DFT results

α-cristobalite SiO2(101) with 4.9 single silanols per nm², Cl atom (in Cl2HSi; bonded to Si; one of 2 alike) of the adsorbed product of the step O-H* + SiHCl3 → O-SiHCl2* + HCl, coverage 0.61 per nm² by r2SCAN ΔSCF on r2SCAN+rVV10 geometries (remark: not checked against measurements; the product may have lower forms) => ΔE<sub>B</sub>(Cl 2p3/2) relative to Si-bonded Cl in SiHCl<sub>3</sub> gas -0.14 eV, Cl 2p3/2 BE shift, initial-state part (reference: Cl bonded to Si in gas-phase SiHCl<sub>3</sub>) 0.49 eV, final-state contribution to the Cl 2p3/2 core-level shift relative to Cl bonded to Si in gas-phase SiHCl<sub>3</sub> -0.63 eV
bare Rh(111), Cl atom (bonded to Ta, and to Rh of the surface; one of 2 alike) of intact adsorbed TaCl5, coverage 1.01 per nm² by r2SCAN ΔSCF on r2SCAN+rVV10 geometries (remark: not checked against measurements) => Cl 2p3/2 binding energy plus the adsorbate-free surface's work function, minus the 2p3/2 binding energy of Cl bonded to Ta in gaseous TaCl<sub>5</sub> at 2.32 Å from its heavy neighbor -1.62 eV, initial-state part of the Cl 2p3/2 shift (relative to Cl bonded to Ta in gaseous TaCl5, 2.32 Å from its heavy neighbour, after adding the adsorbate-free surface's work function) 0.91 eV, final-state (screening) part of the Cl 2p3/2 shift (relative to Cl bonded to Ta in gaseous TaCl5, 2.32 Å from its heavy neighbour, after adding the adsorbate-free surface's work function) -2.53 eV
bare Cu(111) surface, Cl atom (bonded to Mo, and to Cu of the surface; one of 2 alike) of intact adsorbed MoOCl4, coverage 1.14 per nm² by RPBE ΔSCF on r2SCAN+rVV10 geometries (remark: not checked against measurements; at best metastable, as a reacted form is lower) => BE(Cl 2p3/2) + Φ(adsorbate-free surface) − BE(Cl 2p3/2, Cl bonded to Mo in MoOCl<sub>4</sub> gas) -2.49 eV
amorphous InGaZnO<sub>4</sub> with 6.9 OH groups/nm², Cl atom (bonded to Si; one of 2 alike) of intact adsorbed Si2Cl6, coverage 0.86 per nm² by PBEsol ΔSCF on r2SCAN+rVV10 geometries (remark: not checked against measurements; one small patch, and a learned potential made the glass; the surface is metastable, as it has a lower form; at best metastable, as a reacted form is lower; a bond of the surface opens) => ΔE<sub>B</sub>(Cl 2p3/2) relative to Si-bonded Cl in Si<sub>2</sub>Cl<sub>6</sub> gas -2.01 eV